DFT results

compound; functional; energy from the start [eV]
Si: silicon with 2 C and 1 H added, and 2 Si removed, in charge state +1, structure 58869f; PBEsol; -1.99